At the DFT (r2SCAN) level, RuSi (Pm-3m) (in shear on (001) along [100], other stresses relaxed) (remark: past the first instability in r2SCAN) shows a distance between the Ru-Si neighbours that the load stretches most (at 35% shear strain) of 2.922 Å.